DFT results

## Ni$_{3}$AuInBi in P3m1, no. 156
HISS results
density of states within about 0.4 eV of the Fermi level: 0.318 states/eV per atom

## rock-salt InN in Fm-3m, F substituting for N, 12.5% F
GGA-PBEsol results
density of states within about 0.4 eV of the Fermi level: 0.148 states/eV per atom

## NbW$_{2}$MoB$_{4}$ in Amm2, no. 38
LAK results
density of states within about 0.4 eV of the Fermi level: 0.356 states/eV per atom

## Ge$_{4}$Si$_{11}$C in Pm, no. 6, v$_\text{Si}^{×}$ defect (site 8 of 11), 32 atoms per supercell
GFN1-xTB (tight binding) results
density of states within about 0.4 eV of the Fermi level: 0.302 states/eV per atom

## Nb2VMo in F-43m
vdW-DF-C09 results
density of states within about 0.4 eV of the Fermi level: 1.213 states/eV per atom

## SrLa2InN in P2/m, Pb substituting for In, 1 in 6
r²SCAN results
density of states within about 0.4 eV of the Fermi level: 0.420 states/eV per atom

## W$_{5}$MoN$_{6}$ in P3m1, no. 156
r2SCAN+SOC results
density of states within about 0.4 eV of the Fermi level: 0.635 states/eV per atom

## Pt9ZnSn2 in P4/mmm, Sb substituting for Sn, 1 in 8
GGA-PBEsol results
density of states within about 0.4 eV of the Fermi level: 0.501 states/eV per atom

## Co$_{13}$Pt$_{3}$ in P-6m2, no. 187, Ga$_\text{Pt}$ defect (site 1 of 2), 1/9 substitution
GGA-PBEsol results
density of states within about 0.4 eV of the Fermi level: 1.034 states/eV per atom
spin polarisation near the Fermi level: -56.07 %
net spin moment of the cell: 67.1 μB
largest spin moment on one atom: 1.760 μB

## Ca$_{3}$Mg$_{4}$Sc in P4/mmm, no. 123, Na$_\text{Ca}$ defect (next to 5 Ca, 8 Mg and 1 Sc), 1/12 substitution
GGA-PBEsol results
density of states within about 0.4 eV of the Fermi level: 0.909 states/eV per atom

## V$_{3}$Se$_{4}$ in C2/m, no. 12
PBEsol+SOC results
density of states within about 0.4 eV of the Fermi level: 0.633 states/eV per atom
largest spin moment on one atom: 1.814 μB
largest orbital moment on one atom, in size: 0.020 μB

## Sr$_{2}$Rh$_{4}$InAs$_{3}$ in C222, no. 21, Pt$_\text{Rh}$ defect (site 2 of 3), 1/12 substitution
r²SCAN results
density of states within about 0.4 eV of the Fermi level: 0.589 states/eV per atom